[BEEF-vdW] NiPdAu2Sn8 in I4/mmm: volume = 24.9 Å³ per atom
[vdW-DF-cx] LaPtBiO6 in P312: volume = 14.8 Å³ per atom
[MACE-MPA-0 (machine-learned potential)] BaMn2PbGe in Cmcm (remark: not the ground state): volume = 24.7 Å³ per atom
[LDA] Mg3SnTe4 in I-42m: volume = 35.6 Å³ per atom
[PET-OMat-S (machine-learned potential)] ScPtCo2 in P4/mmm, at 10 GPa (remark: doubtful: it relaxed to a cell whose proportions differ from the given one's by over 8%): volume = 13.1 Å³ per atom
[PET-MAD-S 1.6 (machine-learned potential)] B2 FeSi, -1% biaxial strain in the (111) plane: volume = 9.9 Å³ per atom
[PET-OMAD-S (machine-learned potential)] Al2B4N5Sb in R3: volume = 9.7 Å³ per atom
[r2SCAN] Fe2Pd3Zn in P4/mmm: volume = 13.8 Å³ per atom